amorphous In-Zn oxide (In:Zn = 1:1), O atom (bonded to 1 In and 2 Zn; 3.84 Å from the defect) at interstitial H (charge -1; as a hydroxyl; nearest metals Zn at 2.5 Å, Zn at 2.6 Å, Zn at 2.7 Å, In at 2.8 Å and Zn at 3.0 Å) by LAK on r2SCAN geometries (remark: such values missed their lab check; a learned potential made the glass; it may ionize in a larger cell; metals trap two of the electrons, and in HSE06 such forms are almost never as stable as charge +1; includes a lasting rearrangement of the glass) → quadrupole coupling C_Q of ¹⁷O 2.88 MHz
non-crystalline In–Ga–Zn oxide with [In]:[Ga]:[Zn] = 2:1:2, O atom (bonded to 2 In and 2 Zn; 3.25 Å from the defect) at an O vacancy (charge +2; the missing O was bonded to 1 Ga and 3 Zn; nearest metals Ga at 1.8 Å, Zn at 2.0 Å, Zn at 2.2 Å, Zn at 2.7 Å and In at 3.6 Å) by r²SCAN (remark: such values missed their lab check; a learned potential made the glass) → quadrupole coupling C_Q of ¹⁷O -2.21 MHz, field-gradient asymmetry η 0.77